First-principles data

## ZnMgSrF6 (space group No. 149)
GGA-PBEsol results
ρ_calc: 3.871 g/cm3
average nearest-neighbour interatomic distance: 2.043 Å
lattice parameter a: 5.278 Å
unit-cell edge length c: 5.180 Å
average distance between Zn and its 6 nearest neighbours: 2.037 Å
average distance between Mg and its 6 nearest neighbours: 1.988 Å

## Sc2Sb (space group No. 129), (101) slab, 11.0-Å-thick slab
HSE results
calculated bandgap energy: 0.00 eV

## VSb3Se8 (space group R-3m), sheet, 1 layer
v2-sregTM results
remark: doubtful
electron spin polarization in an energy window around EF: 15.72 %

## TaNa2CsSe2S2 (space group No. 42)
GGA-PBEsol results
low-frequency dielectric constant: 8.3

## RbF2 (space group No. 139)
PET-MAD-S 1.6 (machine-learned potential) results
atomic volume: 19.1 Å³/atom

## Ir5MnV4 (space group No. 123)
GAM results
remark: doubtful
enthalpy of formation: -0.37 eV per atom

## Al4Ni2PtRu (space group No. 99), (110) slab, 8.5-Å-thick slab
r²SCAN results
electron work function: 4.87 eV

## GaInSSe2 (space group No. 160), 2D sheet, 2-layer-thick film
HSE06+D3(BJ) results
remark: doubtful: the run may have ended in a false, metastable or unconverged electronic or spin state
conduction band minimum below the vacuum level: 3.92 eV

## Ni5Ba6O15 (space group No. 155), Mg_Ni center (site 3 of 3), on 1 of 5 sublattice sites
HSE results
calculated widest gap in the density of states around EF: 2.726 eV
calculated energy gap between occupied and unoccupied states: 2.726 eV
total spin magnetic moment of the cell: 0.000 μB
highest spin magnetic moment among all atomic sites: 0.000 μB

## IrNiCu2Al4 (space group Cmm2), neutral Ir-on-Cu antisite, 32-atom cell
r²SCAN results
density of states N(E) averaged over approximately EF ± 0.4 eV: 0.208 states/eV per atom

## Ga2Ir2Fe2TiHf (space group No. 115), V_Ti^0 center, 32 atoms per supercell, pure elements as reference
r²SCAN results
remark: doubtful
formation energy E_f: 2.76 eV

## Ti2HfC (space group No. 65), (100) slab, 11.4-Å-thick slab
BLYP results
density of states N(E) averaged over approximately EF ± 0.2 eV: 1.031 states/eV per atom

## vanadium sesquioxide (V2O3) (space group No. 12)
GGA-PBEsol results
density of states N(E) averaged over approximately EF ± 0.2 eV: 0.637 states/eV per atom

## Ni2YLaO5 (space group No. 6)
GGA-PBEsol results
enthalpy of formation: -2.37 eV per atom

## Ag2LaMg (space group No. 194), (10-10) slab, 8.3-Å-thick slab
GGA-PBEsol results
density of states N(E) averaged over approximately EF ± 0.2 eV: 0.800 states/eV per atom

## SnIn2GeTe4 (space group No. 10), Sb_Ge center, on 1 of 4 sublattice sites
DFT-LDA results
ΔE_sub: -0.05 eV

## Hf2PdSi2 (space group Immm), (100) surface, 3.8 Å film
r2SCAN+SOC results
electron work function: 3.94 eV

## Tl2PdHgCl6 (space group C2/m)
r²SCAN results
lattice parameter a: 11.70 Å
unit-cell parameter b: 6.921 Å
unit-cell edge length c: 8.014 Å

## Al2NiRhLa (space group No. 67)
HSE results
density of states N(E) averaged over approximately EF ± 0.4 eV: 0.468 states/eV per atom

## InSiTe3, 2D sheet
r²SCAN results
conduction band minimum below the vacuum level: 4.40 eV

## Si2CGe (space group Cm)
HSE12 results
density of states N(E) averaged over approximately EF ± 0.4 eV: 0.105 states/eV per atom

## ScInO (space group R-3m), (11-20) surface, 10.3 Å film
r2SCAN+D3(BJ) results
surface energy: 1.13 J/m²

## RbCsTe3 (space group No. 36)
HSE results
remark: doubtful
harmonic mean of the directional hole effective masses: 1.321 m0

## Pd4HfTe5Se5 (space group No. 156), V_Te^0 center (site 3 of 5), 45 atoms per supercell, pure elements as reference
rev-vdW-DF2 results
formation energy E_f: 0.92 eV

## InYSe3 (space group No. 156), 2D sheet, number of layers: 1
rVV10 results
remark: doubtful: the gap is so narrow that the bands may be inverted
electron effective mass: 0.16 m0

## Rh2Fe2SrBaP4 (space group No. 21)
GGA-PBEsol results
bulk modulus B0: 99 GPa

## Au3AgLa4 (space group No. 6)
rMS-RPBEl results
density of states N(E) averaged over approximately EF ± 0.4 eV: 0.847 states/eV per atom

## Mo2SSe2Te, Cl_S center in a sheet, on 1 of 6 sublattice sites
TASK results
calculated widest gap in the density of states around EF: 1.386 eV
calculated energy gap between occupied and unoccupied states: 0.000 eV

## PtSn3S4Se4 (space group No. 156), Sb_Sn center (site 1 of 3), on 1 of 9 sublattice sites
HSE results
calculated widest gap in the density of states around EF: 0.570 eV
calculated energy gap between occupied and unoccupied states: 0.000 eV

## Nb5Ta4 (space group No. 139), (100) slab, 14.7-Å-thick slab
HSE results
remark: doubtful: it includes the strain energy of another functional's geometry
surface energy: 2.46 J/m²

## CuSc2S2Te2O14 (space group No. 2)
r²SCAN results
remark: doubtful: a reported test of magnetic order or of stability may not show what is said of it
electron effective mass: 3.48 m0

## GaNiF6 (space group No. 148)
r²SCAN results
highest spin magnetic moment among all atomic sites: 2.248 μB